Compound  Symmetry  Case  Theory  Remark  Result
loss of one F atom from adsorbed RuOF to the Ru(0001) surface, leaving RuO* and F*  -  -  RPBE//rev-vdW-DF2  -  intrinsic activation energy of the surface step, from the adsorbed reactant 0.98 eV
ferroelectric orthorhombic hafnium oxide  -  O monovacancy (V_O), O site type: 4 × Hf at mean 2.18 Å, spin polarization 0 μB at q = +2 and 1 μB at q = +1, metastable minimum used for q = +1  r²SCAN  from an extrapolated curve; such barriers missed their lab check, and real ones can be far lower  classical activation energy for electron capture at charge +2, from the CC diagram 0.08 eV
wurtzite GaN  P63mc  Li on Ga's site next to Sn on Ga's site, charge 0, C1 symmetry, local vibrational mode: the 4th highest of 5, in a phonon gap  r²SCAN  its lab check passed, but had no case like this  harmonic frequency shift on replacing the defect's ⁷Li with ⁶Li 8.1 cm^-1; harmonic ¹⁴N → ¹⁵N isotope shift for an N atom 1.99 Å from the defect Li atom -3.2 cm^-1
zb-Ga0.75Sc0.25N:B with B on 4.17% of cation sites  -  stress-free, Ga34Sc12B2N48 SQS supercell, one configuration  HSE06 on r²SCAN+rVV10 geometries  not checked against measurements  E − E_wz 48.7 meV per formula unit
H2(ads) → 2 H(ads) on Rh(211) with 15.0 preadsorbed H atoms per nm²  -  A = 1.07 nm²  optB88-vdW//rev-vdW-DF2  the same calculation in rev-vdW-DF2 missed its lab check on clean surfaces' barriers; a pose with a barely broken bond is lower; an adsorbed state may be short-lived; only a state on top of the layer, and a chemisorbed one may have been missed; it may split as it lands; getting through the layer probably has a higher barrier  intrinsic activation energy of the surface step, from the adsorbed reactant 0.16 eV
non-crystalline In–Ga–Zn oxide with [In]:[Ga]:[Zn] = 3:2:1  -  O atom (bonded to 3 In and 1 Ga; 3.91 Å from the defect) at an O vacancy holding one H (charge -1; as H on metal; the missing O was bonded to 3 In and 1 Ga; nearest metals Ga at 2.0 Å, In at 2.3 Å, In at 2.3 Å, In at 2.8 Å and Zn at 3.5 Å)  LAK on r²SCAN geometries  such values missed their lab check; a learned potential made the glass; it may ionize in a larger cell; metals trap two of the electrons, and in HSE06 such forms are almost never as stable as charge +1; includes a lasting rearrangement of the glass; the sign means little, as η is near 1  C_Q (e²qQ/h) of ¹⁷O -1.31 MHz
solid Si6Cl12 (SMILES Cl[Si]1(Cl)[Si](Cl)(Cl)[Si](Cl)(Cl)[Si](Cl)(Cl)[Si](Cl)(Cl)[Si]1(Cl)Cl)  -  2 formula units per primitive cell of the C2/c molecular crystal  r²SCAN+rVV10//rev-vdW-DF2  the same calculation in rev-vdW-DF2 missed its lab check on differences between like compounds; melting and decomposition are ignored  decimal logarithm of the saturated vapour pressure in Pa at 25 °C -1.9; decimal logarithm of the saturated vapour pressure in Pa at 75 °C 0.7; decimal logarithm of the saturated vapour pressure in Pa at 125 °C 2.6; decimal logarithm of the saturated vapour pressure in Pa at 175 °C 4.0; T_subl at p_sat = 1 Torr 385 K
hexafluorobutadiene adsorbed on bare Ir(111)  -  adsorbed as the whole molecule, 0.98 per square nanometre  r²SCAN+rVV10  -  net Bader charge of the adsorbate -0.73 e; adsorbate-induced work function change 0.74 eV
reaction of Rh(CH2CHCH2)3 with N2H4 to form Rh(CH2CHCH2)2(NH2NH) and CH3CHCH2 in the gas phase  -  -  transition-state theory with Eckart tunneling on ωB97M-V//ωB97X-D3(BJ)  this method missed its lab check on rates  log10(k_∞/k_coll) at 100 °C -15.6; log10(k_∞/k_coll) at 200 °C -13.6; log10(k_∞/k_coll) at 300 °C -12.3; log10(k_∞/k_coll) at 400 °C -11.3
Br-terminated Si(100)-(2×1), one Br per dimer atom  -  etch step (*Si)2(*SiBr)SiBr + H(g) → Si-H-Si, with the radical bridging the two atoms whose bond has parted (H• breaking the Si-Si back bond), cell area 1.18 nm²  r²SCAN+rVV10  this method missed its lab check on barriers; semilocal DFT tends to lower or remove radicals' barriers; the saddle covers only a later part of the step  ΔE‡ relative to the initial state 0.19 eV; transition-state energy relative to the separated reactants -0.54 eV
hexagonal cobalt  P63/mmc  brittle cleavage along a (0001) sheet of Ge solutes occupying Co lattice sites, Γ_Ge = 4.78 nm⁻² (1 per 4 primitive 2D cells), cell charge q = 0, cleaved between atomic planes spaced by 1.98 Å  GGA-PBEsol  not checked against measurements  rigid ΔW_sep per Ge atom (doped minus pure crystal) -1.02 eV; maximum traction under rigid separation 31.9 GPa; relative change in peak traction with respect to the pure crystal -12.2 %
the reaction CH3NH* → CH3N* + H* on Co/Si-terminated CoSi2(110)  -  -  rev-vdW-DF2  not checked against measurements  reaction energy E_rxn, non-interacting separate adsorbates 0.10 eV
amorphous In-Ga-Zn oxide (In:Ga:Zn = 1:3:6)  -  O atom (neighbours Ga at 1.88 Å (which has 4 O), Zn at 1.98 Å (4 O), Zn at 2.10 Å (4 O), In at 2.25 Å (5 O)), defect-free, quenched sample 2, 1 eV broadening, energy scale calibrated to ZnO's measured peak  r²SCAN with half a core hole  such values missed their lab check; a learned potential made the glass  photon energy at which the O K-edge absorption cross section first reaches 0.25 Mb 532.28 eV; O K-edge XAS centroid (528–548 eV) 538.70 eV; X-ray absorption peak energy E_p (O K edge, 1st of 3 peaks) 534.0 eV; O K-edge absorption peak energy (2nd of 3 peaks) 537.4 eV; energy of the 3rd of 3 absorption maxima at the oxygen K edge 542.2 eV
rutile germanium dioxide  -  Ge monovacancy (V_Ge), charge -3, spin 1/2, about C1 symmetry, nucleus: Ge with 6 O at 1.86 to 1.92 Å, 1.92 Å from the atom with the most spin  DD-PBE0 on HSE06 geometries  -  e²qQ/h of ⁷³Ge 13.9 MHz; net spin within the atom's Voronoi cell -0.008 electrons
Pt_2 cluster on the clean TiN(100) surface  -  lowest total energy among the structures sampled, no cluster-surface reaction  GGA-PBEsol  the same calculation in r2SCAN+rVV10 missed its lab check  energy per atom to break the cluster up completely into isolated adatoms on the surface 0.39 eV; binding energy of one atom to the rest of the adsorbed cluster, relative to an isolated adatom (positive if bound) 0.78 eV; energy per atom relative to the bulk metal 1.70 eV
δ-ZnCl2(100)  -  reaction Zn* + 2 Cl* + CH3CN(g) → Zn vacancy + ZnCl2(CH3CN)(g) at a top Zn atom (originally bonded to 4 Cl), 1.82 nm² cell  rev-vdW-DF2//r²SCAN+rVV10  not checked against measurements  overall energy of reaction per atom etched 1.69 eV
gas-phase dissociative electron attachment e⁻ + HiPr-fmd → (CH3)2CHNHCHNC(CH3)2⁻ + H  -  parent molecule: N,N'-diisopropylformamidine  PBE0-D3(BJ)//ωB97X-D3(BJ)  not checked against measurements  minimum energy thermochemically required for the reaction at 0 K 3.41 eV
Cu(111) (clean) vs. a-SiO2 (4.1 OH nm⁻²)  -  initial uptake of HfCl4 after the inhibitor acetic acid (100 Pa; a full layer wherever it stays), 10 Pa precursor partial pressure  transition-state theory on optB88-vdW//r²SCAN+rVV10 (no better than guessing on published processes)  r2SCAN+rVV10 missed its lab check on sticking probabilities; first steps on ideal surfaces, not a film's selectivity; one patch of a glass that a learned potential made; the limits are for a further step that takes 1 s or no time; the slab has a lower form; this approach missed its lab check on selectivity; uptake on Cu(111) is rough; uptake on SiO2 may be too low  lower limit of log10 of the uptake-rate ratio Cu(111)/SiO2 at 150 °C 0.0; upper limit of log10 of the uptake rate on Cu(111) over that on SiO2 at 150 °C 2.3
e + MoOS2 → S + MoOS+ + 2e (dissociative ionization, gas phase)  -  -  CCSD(T)//ωB97X-D3(BJ)  not checked against measurements; some of this molecule's thresholds have a large triples correction; spin-contaminated  minimum energy thermochemically required for the reaction at 0 K 12.48 eV
fluorinated wurtzite ZnO(10-10), with 11.9 F per nm²  -  surface Zn atom (bonded to 3 O, and to Cl of the adsorbate; 2.6 Å below the adsorbate-free surface's top heavy atom) beside reacted MoO2Cl2 (split into ClMoO2 (on F, O and Zn) and Cl (on Zn)), surface concentration Γ = 0.75 nm⁻²  r²SCAN+rVV10  the surface is metastable, as it has a lower form; other products may be lower  distance from Zn to its nearest bonded O neighbour 1.88 Å; maximum bond distance r_max(Zn–O) 1.98 Å; Zn–Cl bond length to the adsorbate 2.49 Å
(10-14) MgCl2  -  reaction Mg* + NH3(g) → Mg(NH3)* at a top Mg atom (originally bonded to 5 Cl), cell area 1.56 nm²  r²SCAN+rVV10  not checked against measurements  ΔE_rxn for the ligand-uptake step -1.15 eV
reaction GeHBr3(g) → GeBr3(g) + H(g)  -  -  r²SCAN-D4//ωB97X-D3(BJ)  not checked against measurements  D_0 2.98 eV
gaseous MnCp2⁺  -  triplet, cation of: bis(cyclopentadienyl)manganese  ωB97X-D3(BJ)  -  Hirshfeld atomic charge of Mn 0.27 e; Hirshfeld (stockholder) charge per cyclopentadienyl fragment 0.36 e; Hirshfeld spin population ρ_spin(Mn) 2.06; Hirshfeld spin population on each cyclopentadienyl ligand -0.03
gas-phase dissociative ionization e⁻ + Si(vinyl)2 → Si(vinyl)⁺ + C2H3 + 2 e⁻  -  -  r²SCAN-D4//ωB97X-D3(BJ)  not checked against measurements  minimum energy thermochemically required for the reaction at 0 K 10.28 eV